Calculated properties

amorphous ternary oxide containing indium and zinc in a mole ratio of 2 to 1, In atom (bonded to 5 O; to 6 O without the defect; 2.10 Å from the defect) at an O vacancy with one H 3.1 Å away (charge -1; as H on metal; the missing O was bonded to 3 In; the metals nearest to the vacant site are In at 1.5 Å, In at 2.1 Å, In at 2.4 Å, Zn at 2.4 Å and In at 3.6 Å) by HSE06 on r²SCAN geometries (remark: such values missed their lab check, which had only other elements; a learned potential made the glass; it may ionize in a larger cell; metals trap two of the electrons, and in HSE06 such forms are almost never as stable as charge +1; includes a lasting rearrangement of the glass) => quadrupole coupling C_Q of ¹¹⁵In -287 MHz